Q: What does r²SCAN+rVV10 give for Y5ScSb6 (space group C2/m)?
A: The distance between the nearest scandium and antimony atoms is 2.99 Å and the distance between the nearest yttrium and antimony atoms is 3.07 Å.